{"formula": "Be3P2", "sg": "I41/acd", "xc": "r2SCAN meta-GGA", "reflectance at 58.4 nm by TDDFT [%]": 13.8, "reflectance at 30.4 nm by TDDFT [%]": 0.27, "depth of absorption at 58.4 nm by TDDFT [nm]": 30.0, "depth of absorption at 30.4 nm by TDDFT [nm]": 286.7}
{"formula": "Mn2OF2", "sg": "Cc", "xc": "DFT-LDA", "reflectance at 58.4 nm by TDDFT [%]": 5.1, "reflectance at 30.4 nm by TDDFT [%]": 0.75, "depth of absorption at 58.4 nm by TDDFT [nm]": 10.1, "depth of absorption at 30.4 nm by TDDFT [nm]": 17.4}
{"formula": "Rh3H8", "sg": "Pm-3m", "xc": "DFT-LDA", "reflectance at 58.4 nm by TDDFT [%]": 16.7, "reflectance at 30.4 nm by TDDFT [%]": 1.21, "depth of absorption at 58.4 nm by TDDFT [nm]": 8.1, "depth of absorption at 30.4 nm by TDDFT [nm]": 16.7}